Computed values

α2-Ti3Ga, (0001) biaxial strain, ε = +0.75% by PET-OMat-S (machine-learned potential) → energy relative to the unstrained cell 0.637 meV/atom, mean in-plane stress, positive in tension 1.010 GPa
alpha-potassium bifluoride in I4/mcm, no. 140, uniaxially strained by -0.75% along [110] by LDA → energy relative to the unstrained cell 0.151 meV/atom, uniaxial stress, positive in tension -0.526 GPa